Compound & Case & Method & Remark & NQCC C_Q for ¹⁷O [MHz] \\
\hline
InGaZnO$_{4}$ (amorphous, low density, 4.75 g/cm³) & O atom (bonded to 1 In, 1 Ga and 1 Zn; 2.19 Å from the defect) at an O vacancy holding one H (charge -1; as H on metal; the missing O was bonded to 1 Ga and 3 Zn; nearest metals Ga at 1.7 Å, Zn at 1.8 Å, Zn at 2.1 Å, Ga at 3.7 Å and In at 3.7 Å) & HSE06 on r2SCAN geometries & such values missed their lab check; a learned potential made the glass; it may ionize in a larger cell; metals trap two of the electrons, and in HSE06 such forms are almost never as stable as charge +1 & 5.08 \\